According to r2SCAN, CoNiGe2Si2 (space group R3m) has a density of states within about 0.4 eV of the Fermi level of 0.221 states/eV per atom.

According to GW (G0W0@PBE), rhombohedral InGaTeS (space group R3m, #160) has a computed band gap of 0.53 eV.